Calculated properties

compound; symmetry; system; method; remark; isotropic hyperfine parameter a(⁶⁹Ga) [MHz]; Ga-69 dipolar hyperfine constant A_dip (A∥ = A_iso + 2A_dip) [MHz]
α-gallium nitride; -; nearest-neighbor V_Ga–Mn_Ga pair, charge -2, spin 3/2, about Cs symmetry, nucleus: Ga with 4 N at 1.94 to 1.95 Å, 3.2 Å from the atom with the most spin, mean of 2 alike, the lower in isotropic coupling's size of 2 such; DD-PBE0 on HSE06 geometries; "may be spin-contaminated; the isotropic part lacks core polarization"; 14.2; 0.96
β-Ga2O3; C2/m; Mg on Ga's site next to interstitial Ga, charge +1, spin 1/2, on the Ga site with 6 O at a mean 2.00 Å, about C1 symmetry, nucleus: Ga with 4 O at 1.82 to 2.21 Å and 1 Ga at 2.48 Å, part of the defect and with the most spin; HSE; "this charge is never the stable one; the isotropic part lacks core polarization"; 2321; 76.3